Calculated properties

With a learned potential, on slabs that it relaxed and DFT didn't, we obtain for Sr9B8O7N12 in Pm a mean surface energy of the equilibrium shape, from slabs that a learned potential relaxed and DFT didn't of 0.72 J/m², a share of the equilibrium shape on its main form of face, from slabs that a learned potential relaxed and DFT didn't of 40 %, a flatness of the equilibrium shape, from slabs that a learned potential relaxed and DFT didn't of 1.38, an elongation of the equilibrium shape, from slabs that a learned potential relaxed and DFT didn't of 2.24 and a sphericity of the equilibrium shape, from slabs that a learned potential relaxed and DFT didn't of 0.79.

Calculations on Ti$_{2}$WZn in Fm-3m, no. 225 (face: (1 0 0)) with a learned potential, on slabs that it relaxed and DFT didn't yield a mean surface energy of the equilibrium shape, from slabs that a learned potential relaxed and DFT didn't of 2.58 J/m², a share of the equilibrium shape on its main form of face, from slabs that a learned potential relaxed and DFT didn't of 39 %, a flatness of the equilibrium shape, from slabs that a learned potential relaxed and DFT didn't of 1, an elongation of the equilibrium shape, from slabs that a learned potential relaxed and DFT didn't of 1, a sphericity of the equilibrium shape, from slabs that a learned potential relaxed and DFT didn't of 0.98 and a share of the equilibrium shape on {100}, from slabs that a learned potential relaxed and DFT didn't of 7 %.

With a learned potential, on slabs that it relaxed and DFT didn't, we obtain for Ba$_{2}$Fe$_{13}$Y$_{8}$ in P-3m1, no. 164 a mean surface energy of the equilibrium shape, from slabs that a learned potential relaxed and DFT didn't of 0.53 J/m², a share of the equilibrium shape on its main form of face, from slabs that a learned potential relaxed and DFT didn't of 71 %, a flatness of the equilibrium shape, from slabs that a learned potential relaxed and DFT didn't of 4.58, an elongation of the equilibrium shape, from slabs that a learned potential relaxed and DFT didn't of 1 and a sphericity of the equilibrium shape, from slabs that a learned potential relaxed and DFT didn't of 0.64.

With a learned potential, on slabs that it relaxed and DFT didn't, we obtain for B$_{4}$Mn$_{4}$Na in P4$_{2}$/n, no. 86 a mean surface energy of the equilibrium shape, from slabs that a learned potential relaxed and DFT didn't of 2.00 J/m², a share of the equilibrium shape on its main form of face, from slabs that a learned potential relaxed and DFT didn't of 28 %, a flatness of the equilibrium shape, from slabs that a learned potential relaxed and DFT didn't of 1, an elongation of the equilibrium shape, from slabs that a learned potential relaxed and DFT didn't of 1.42 and a sphericity of the equilibrium shape, from slabs that a learned potential relaxed and DFT didn't of 0.94.

With a learned potential, on slabs that it relaxed and DFT didn't, we obtain for BiLa$_{3}$N in P6$_{3}$/mmc, no. 194 a mean surface energy of the equilibrium shape, from slabs that a learned potential relaxed and DFT didn't of 0.89 J/m², a share of the equilibrium shape on its main form of face, from slabs that a learned potential relaxed and DFT didn't of 47 %, a flatness of the equilibrium shape, from slabs that a learned potential relaxed and DFT didn't of 1, an elongation of the equilibrium shape, from slabs that a learned potential relaxed and DFT didn't of 1.38 and a sphericity of the equilibrium shape, from slabs that a learned potential relaxed and DFT didn't of 0.95.

With a learned potential, on slabs that it relaxed and DFT didn't, we obtain for Sr2Ru2O7 in Cmc21 a mean surface energy of the equilibrium shape, from slabs that a learned potential relaxed and DFT didn't of 0.72 J/m², a share of the equilibrium shape on its main form of face, from slabs that a learned potential relaxed and DFT didn't of 52 %, a flatness of the equilibrium shape, from slabs that a learned potential relaxed and DFT didn't of 2.2, an elongation of the equilibrium shape, from slabs that a learned potential relaxed and DFT didn't of 1.05 and a sphericity of the equilibrium shape, from slabs that a learned potential relaxed and DFT didn't of 0.81.

With a learned potential, on slabs that it relaxed and DFT didn't, we obtain for Ca2YRe2Co2Si4 in I-4m2 a mean surface energy of the equilibrium shape, from slabs that a learned potential relaxed and DFT didn't of 1.14 J/m², a share of the equilibrium shape on its main form of face, from slabs that a learned potential relaxed and DFT didn't of 58 %, a flatness of the equilibrium shape, from slabs that a learned potential relaxed and DFT didn't of 3, an elongation of the equilibrium shape, from slabs that a learned potential relaxed and DFT didn't of 1 and a sphericity of the equilibrium shape, from slabs that a learned potential relaxed and DFT didn't of 0.77.

Calculations on Ni2FeTl in P4/nmm with a learned potential, on slabs that it relaxed and DFT didn't yield a mean surface energy of the equilibrium shape, from slabs that a learned potential relaxed and DFT didn't of 1.13 J/m², a share of the equilibrium shape on its main form of face, from slabs that a learned potential relaxed and DFT didn't of 46 %, a flatness of the equilibrium shape, from slabs that a learned potential relaxed and DFT didn't of 2.28, an elongation of the equilibrium shape, from slabs that a learned potential relaxed and DFT didn't of 1 and a sphericity of the equilibrium shape, from slabs that a learned potential relaxed and DFT didn't of 0.85.

With a learned potential, on slabs that it relaxed and DFT didn't, we obtain for NNi$_{2}$Zr$_{4}$ in Fd-3m, no. 227 a mean surface energy of the equilibrium shape, from slabs that a learned potential relaxed and DFT didn't of 2.37 J/m², a share of the equilibrium shape on its main form of face, from slabs that a learned potential relaxed and DFT didn't of 25 %, a flatness of the equilibrium shape, from slabs that a learned potential relaxed and DFT didn't of 1, an elongation of the equilibrium shape, from slabs that a learned potential relaxed and DFT didn't of 1 and a sphericity of the equilibrium shape, from slabs that a learned potential relaxed and DFT didn't of 0.99.

With a learned potential, on slabs that it relaxed and DFT didn't, we obtain for CuMgP in P-62m, no. 189 a mean surface energy of the equilibrium shape, from slabs that a learned potential relaxed and DFT didn't of 1.07 J/m², a share of the equilibrium shape on its main form of face, from slabs that a learned potential relaxed and DFT didn't of 48 %, a flatness of the equilibrium shape, from slabs that a learned potential relaxed and DFT didn't of 1.15, an elongation of the equilibrium shape, from slabs that a learned potential relaxed and DFT didn't of 1 and a sphericity of the equilibrium shape, from slabs that a learned potential relaxed and DFT didn't of 0.94.

Calculations on O$_{11}$P$_{2}$W$_{2}$ in P4$_{2}$/m, no. 84 with a learned potential, on slabs that it relaxed and DFT didn't yield a mean surface energy of the equilibrium shape, from slabs that a learned potential relaxed and DFT didn't of 0.63 J/m², a share of the equilibrium shape on its main form of face, from slabs that a learned potential relaxed and DFT didn't of 78 %, a flatness of the equilibrium shape, from slabs that a learned potential relaxed and DFT didn't of 1, an elongation of the equilibrium shape, from slabs that a learned potential relaxed and DFT didn't of 2.77 and a sphericity of the equilibrium shape, from slabs that a learned potential relaxed and DFT didn't of 0.77.

With a learned potential, on slabs that it relaxed and DFT didn't, we obtain for Ag$_{2}$AsCsTe$_{2}$Zn$_{2}$ in P-4m2, no. 115 (face: (0 0 1)) a mean surface energy of the equilibrium shape, from slabs that a learned potential relaxed and DFT didn't of 0.40 J/m², a share of the equilibrium shape on its main form of face, from slabs that a learned potential relaxed and DFT didn't of 25 %, a flatness of the equilibrium shape, from slabs that a learned potential relaxed and DFT didn't of 1.23, an elongation of the equilibrium shape, from slabs that a learned potential relaxed and DFT didn't of 1, a sphericity of the equilibrium shape, from slabs that a learned potential relaxed and DFT didn't of 0.95 and a share of the equilibrium shape on {001}, from slabs that a learned potential relaxed and DFT didn't of 16 %.